Calculated properties

crystal  case  theory  remark  out-of-plane electric field in the film (negative if it opposes the polarization) [MV/cm]
(001)-oriented polar orthorhombic Hf0.5Zr0.5O2 (space group Pca2_1) between short-circuited (110)-oriented molybdenum electrodes  8 cation planes thick, ordered alloy, bcc Mo strained to fit the film, abrupt single-domain model, polarization counted from cubic fluorite, with 1 O removed for each outermost cation at its top interface, polarized toward the top interface  LDA on r2SCAN+rVV10 geometries  not checked against measurements  -4.8
(111)-oriented polar orthorhombic Hf0.5Zr0.5O2 (space group Pca2_1) between short-circuited (0001)-oriented ruthenium electrodes  6 cation planes thick, ordered alloy, hcp Ru strained to fit the film, abrupt single-domain model, polarization counted from cubic fluorite, with Nb in place of all the outermost cations and 1/2 O added for each outermost cation at its top interface, polarized away from the top interface  PBEsol on r2SCAN+rVV10 geometries  not checked against measurements  3.5